Q: What does HISS + one-dimensional multiphonon theory with HSE06 coupling give for Au on Ga's site in wurtzite GaN in P63mc (net spin 3 μB at charge +1 and 2 μB at charge 0) (remark: such values missed their lab check badly, and real capture can be far faster)?
A: The direct non-radiative multiphonon capture cross-section for holes at 300 K, defect initially in charge state 0 is 1.8e-16 cm².

Task: estimate the r2SCAN+rVV10 result for the reaction Zn* + 2 F* + CH3COOH(g) → Zn vacancy + ZnF(CH3COO)(g) + HF(g) at a top Zn atom (originally bonded to 4 F and 1 O) on fluorinated wz-ZnO(10-10), 11.9 F nm⁻² (1.34 nm² slab cell) (remark: this method missed its lab check on which materials etch; the surface is metastable, as it has a lower form).
Answer: energy of the overall reaction per atom removed 2.55 eV

Task: estimate the PBE0-D3(BJ)//ωB97X-D3(BJ) result for the gas-phase dissociative electron attachment e⁻ + ZnMe(NEtMe) → Zn(NEtMe) + CH3⁻ (remark: not checked against measurements).
Answer: thermochemical threshold at 0 K 3.24 eV

Q: What does DD-r2SCAN give for B on C's site next to B on C's site in 3C-SiC in F-43m (in its lowest form at each charge) (remark: not checked against measurements)?
A: The acceptor ionization energy (0/−) is 1.26 eV, the rate of change with pressure of ET − EV for the (0/-1) level is 8 meV/GPa and the pressure coefficient of the energy separation from the (0/-1) level up to the CBM is -10 meV/GPa.

Q: What does one-shot HSE06 on r2SCAN+rVV10 orbitals and geometries give for an m-Hf₀.₅Zr₀.₅O₂ (100) slab in vacuum (P21/c, 5 cation layers) (interleaved Hf and Zr atomic planes, adsorbate-free) (remark: not checked against measurements)?
A: The surface energy σ (mean of both faces) is 1.94 J/m^2 and the excess energy over the monoclinic bulk crystal (space group P21/c) is 663.0 meV per cation.

Q: What does optB88-vdW//rev-vdW-DF2 give for the reaction Al(acac)Cl2* → Al(acac)Cl* + Cl* on Al-terminated θ-CuAl2(001) (acac: acetylacetonate) (remark: the same calculation in rev-vdW-DF2 missed its lab check)?
A: The saddle-point energy with respect to the gaseous reactant is -1.93 eV.

Q: What does LAK on r2SCAN geometries give for tetragonal SnO₂ (P42/mnm) with 4.17% of the Sn atoms replaced by W (1.1×10²¹ cm⁻³) (periodic neutral impurities, r2SCAN lattice of the undoped host, spin-orbit coupling neglected) (remark: not checked against measurements; dopant states pin the Fermi level, so the carrier count is an estimate)?
A: The band velocity relative to the undoped band's (corrected for the array's band folding, conduction band, at the level that 0.5 electrons per dopant would reach) is 0.97, the spectral weight kept by the unfolded band (conduction band, at the level that 0.5 electrons per dopant would reach) is 97 %, the share of the band on W (conduction band, at the level that 0.5 electrons per dopant would reach) is 0.7 % and the share of the band on the replaced atom before doping (conduction band, at the level that 0.5 electrons per dopant would reach) is 2.4 %.

Q: What does DFT-r2SCAN give for the CTB on (111) in GaP in F-43m, #216 (rotation twin, +3% strain along the plane normal (tension positive), mechanical work at that constant stress taken into account) (remark: not checked against measurements)?
A: The planar fault energy is 14.2 mJ/m².

Task: estimate the HSE06 on r2SCAN geometries result for an O atom (bonded to 3 In at 2.06 to 2.10 Å) in a-In–Ga–Zn–O with cation ratio In:Ga:Zn = 5:1:3 (quenched structure 4, no defects) (remark: such values missed their lab check; a learned potential made the glass).
Answer: ¹⁷O quadrupolar coupling constant C_Q 5.17 MHz

Task: estimate the HSE06-D3(BJ)//r2SCAN+rVV10 result for the etch step (*O)SiF3 + CF2(g) → SiF3-CF2-*O (CF2 inserting into the Si-O back bond; once the site has reacted with 1 HF) on α-quartz SiO2(0001) with 9.7 F per nm² (1.44 nm² cell) (remark: not checked against measurements).
Answer: adsorption energy E_ads before reaction (negative = exothermic) -0.19 eV and energy of the product state with respect to the non-interacting reactants -0.55 eV

Q: What does RPBE give for Si in place of Ni at the Σ = 9 (221) symmetric tilt grain boundary (tilt axis [1-10]) in CsCl-type NiAl (one solute per 0.74 nm² of boundary area) (remark: not checked against measurements; the cut leaves faces that lie above the crystal's plain ones)?
A: The Rice-Wang strengthening energy per solute atom (positive = strengthening, negative = embrittling), solute left at its as-cleaved site is -0.91 eV.

Q: What does r2SCAN-D4/SMD//B3LYP-D4 with no outer waters give for the aqueous conversion of [Ni(NH3)3(OH)(H2O)2]⁺ (octahedral, triplet) to [Ni(NH3)3(OH)]⁺ (square planar, singlet) (balanced by liquid water) (remark: not checked against measurements)?
A: The standard ΔG at 25 °C is 15.4 kJ/mol.

Task: estimate the ωB97M-V//ωB97X-D3(BJ) result for the dissociation of gaseous TaCl₄I⁺ into TaCl₄ and I⁺ (remark: not checked against measurements; includes a large, rough spin-orbit shift).
Answer: D(0 K) 3.12 eV

Task: estimate the DFT-HSE06 result for oxygen interstitial (O_i) in a-In-Ga-Zn-O with In:Ga:Zn = 1:3:2 (at a site where it rests at charge 0 as a peroxide ion, with O bonded to Ga at 1.87 Å, Zn at 2.03 Å, and O bonded to Zn at 2.13 Å, In at 2.20 Å, Fermi level at the conduction band minimum, against ½O2) (remark: a learned potential made the glass; not checked against measurements, and a related check on crystals missed; one site in one model; includes a lasting rearrangement of the glass).
Answer: defect formation energy E^f[X^q] for q = 0 0.86 eV

Task: estimate the PBE0-D3(BJ)//ωB97X-D3(BJ) result for the gas-phase dissociative electron attachment e⁻ + MgCl(OEt) → Mg(OEt) + Cl⁻ (remark: not checked against measurements).
Answer: thermochemical threshold at 0 K 1.13 eV

Q: What does DFT-HSE06 give for H at an interstitial site adjacent to substitutional In on the Sn site in tetragonal rutile O₂Sn (lowest-energy configuration for each charge state) (remark: not checked against measurements)?
A: The formation energy change ΔE_form of the defect in charge state 0 for a -1.5% hydrostatic change in cell volume is 119 meV, the formation energy change ΔE_form of the defect in charge state 0 for a +1.5% hydrostatic change in cell volume is -118 meV, the formation enthalpy change of the defect in charge state 0 with -2% equibiaxial strain in the (001) plane is 206 meV, the formation enthalpy change of the defect in charge state 0 with +2% equibiaxial strain in the (001) plane is -199 meV, the formation energy at -1% strain under [100] uniaxial stress relative to the unstrained crystal, charge state 0, energetically most favourable orientation is -5 meV and the formation energy at +1% strain under [100] uniaxial stress relative to the unstrained crystal, charge state 0, energetically most favourable orientation is -46 meV.

Q: What does ωB97M-V without VV10//ωB97X-D3(BJ) give for gaseous RhCp(N2) (name: (cyclopentadienyl)(dinitrogen)rhodium) (remark: not checked against measurements; a ground state's spin is unsure)?
A: The α_iso (static, electronic) is 16.3 Å^3.

Task: estimate the harmonic transition-state theory on RPBE//rev-vdW-DF2 result for the elementary step Ti(NH₃)I₄* → Ti(NH₂)I₄* + H* at the N/Ti-terminated (100) surface of TiN.
Answer: decadic logarithm of the forward rate coefficient in s⁻¹ at 200 °C -3.7, decadic logarithm of the forward rate coefficient in s⁻¹ at 300 °C -1.0, decadic logarithm of the forward rate coefficient in s⁻¹ at 400 °C 0.9 and log10(k_rev/s⁻¹) at 300 °C, per site at unit coverages 4.6

Q: What does DFT-HSE06 give for ZrO₂ with the monoclinic P21/c structure and dual cation substitution by Sr (3.12%) and Mo (3.12%) (σ = 0, single SQS configuration, Zr₃₀SrMoO₆₄) (remark: not checked against measurements)?
A: The shortest pseudocubic lattice parameter is 5.164 Å, the intermediate axis length of the pseudocubic unit cell is 5.205 Å and the longest pseudocubic lattice parameter is 5.341 Å.

Task: estimate the LAK on r2SCAN geometries result for an O atom (bonded to 4 In; 2.89 Å from the defect) at an O vacancy (charge 0; the missing O was bonded to 4 In; nearest metals In at 1.6 Å, In at 1.8 Å, In at 2.4 Å, In at 2.5 Å and In at 3.7 Å) in amorphous In₂O₃ (remark: such values missed their lab check; a learned potential made the glass).
Answer: ¹⁷O quadrupolar coupling constant C_Q 2.96 MHz

Task: estimate the DFT-HSE06 result for Ir_Pd in free-standing monolayer penta-PdS₂ (remark: such values missed their lab check).
Answer: charge-state transition level (+/0) referenced to the VBM -0.11 eV, donor ionization energy (+/0) 2.30 eV, CTL (+1/0) w.r.t. vacuum -6.32 eV, acceptor ionization energy (0/−) 1.65 eV, charge-state transition level (0/−) under the CBM 0.54 eV and CTL (0/-1) w.r.t. vacuum -4.55 eV

Q: What does ωB97M-V//ωB97X-D3(BJ) give for the gas-phase dissociation W(PF3) → W + PF3 (remark: not checked against measurements; includes a large, rough spin-orbit shift; a ground state's spin is unsure)?
A: The ΔE_diss(0 K) is 0.79 eV.

Task: estimate the harmonic transition-state theory on rev-vdW-DF2 result for the reaction CH3C* → CH2C* + H* on Rh(111) (remark: this method missed its lab check on barriers).
Answer: decadic logarithm of the forward rate coefficient in s⁻¹ at 200 °C 4.5, decadic logarithm of the forward rate coefficient in s⁻¹ at 300 °C 5.9, decadic logarithm of the forward rate coefficient in s⁻¹ at 400 °C 6.9 and log10(k_rev/s⁻¹) at 300 °C, per site at unit coverages 7.5

Q: What does RPBE//rev-vdW-DF2 give for SiHN(C(CH₃)(NCH₃))(CH₃)_ad → SiN(C(CH₃)(NCH₃))(CH₃)_ad + H_ad on CoSi₂(111) (Si termination) (remark: not checked against measurements)?
A: The reaction energy with each species adsorbed separately is -0.77 eV.

Q: What does ωB97M-V/SMD//B3LYP-D4 give for the aqueous SiH₂(NH₂)-NHSiH₃ + H2O reaction (Si–N cleavage, cluster model of hydrogen-rich nitride or polysilazane) (+3 explicit H2O, pure H2O, associative) (remark: this method missed its lab check; the change with temperature is unreliable; ωB97M-V's Si-N barriers are far below those from measured etch rates)?
A: The Gibbs energy of activation at 80 °C taken as the largest increase from the reactants or any preceding minimum is 91.9 kJ/mol, the log₁₀(k_TST/s⁻¹) per bond (pure H₂O, 80 °C) is -0.7, the Gibbs energy of activation at 160 °C taken as the largest increase from the reactants or any preceding minimum is 105.7 kJ/mol and the log₁₀(k_TST/s⁻¹) per bond (pure H₂O, 160 °C) is 0.2.

Task: estimate the HSE06 (partly with r2SCAN force constants) + T-matrix and Boltzmann transport result for V on Al's site in wurtzite AlN in P63mc (charge +2, no free-carrier scattering, 1e20 defects/cm³) (remark: the same calculation in r2SCAN missed its lab check on dopants that give free carriers; the defect's scattering is probably a little low).
Answer: average phonon-defect scattering rate at 2 THz 0.26 ns⁻¹, average phonon-defect scattering rate at 3 THz 1.4 ns⁻¹, average phonon-defect scattering rate at 4 THz 4.9 ns⁻¹, average phonon-defect scattering rate at 6 THz 39 ns⁻¹, average phonon-defect scattering rate at 8 THz 70 ns⁻¹ and average phonon-defect scattering rate at 12 THz 120 ns⁻¹

Q: What does r2SCAN+rVV10 give for rutile TiO2 with 2 Al for Ti and 1 O vacancy in 16 formula units (lowest arrangement found, (101) film at -1% biaxial strain, space group P1) (remark: not checked against measurements; the rutile cell can't hold a distortion that may lower it; for one orientation of the dopants)?
A: The normalised weight w_O at the valence band edge is 0.98, the relative contribution of Ti orbitals to the CB edge is 0.95 and the relative contribution of O orbitals to the CB edge is 0.05.

Task: estimate the HSE06 on r2SCAN+rVV10 cells result for amorphous sp²-bonded BN (remark: the glass is a bond-switching model).
Answer: calculated HOMO–LUMO gap including tail states 3.39 eV

Q: What does DFT-PBEsol give for aluminum and niobium co-doped ZrO₂, antipolar orthorhombic phase (Pbca), at 12.5% and 12.5% of cation sites, respectively (σ = 0, single SQS configuration, Zr₂₄Al₄Nb₄O₆₄) (remark: not checked against measurements)?
A: The E − E_Pca2_1 is 24.7 meV per formula unit.

Q: What does PBE0-D3(BJ)//ωB97X-D3(BJ) give for gaseous VCl3(NMe2)⁻ (triplet, anion of: trichloro(dimethylamido)vanadium) (remark: the singlet is spin-contaminated, so the true gap is probably about twice this)?
A: The singlet energy relative to the triplet (without ZPE) is 0.53 eV.

Task: estimate the r2SCAN+rVV10//rev-vdW-DF2 result for the reaction cyclo[CCHCHCHCH]* → CHCHCHCHC* on Ir(211) (remark: the same calculation in rev-vdW-DF2 missed its lab check).
Answer: forward barrier Ea,fwd, referenced to the adsorbed reactant 1.06 eV

Task: estimate the r2SCAN+rVV10 result for the reaction 1/2 Br2(g) → Br(surface) on initially bare Si(100), with buckled dimers (p(2×2)), after adsorbing 5.1 Br per nm² (1.18 nm² cell) (remark: this method missed its lab check on metals).
Answer: ΔEr averaged over coverage from 0 to this value -2.47 eV and mean energy change of the reaction on going from 3.4 nm⁻² to this coverage -2.45 eV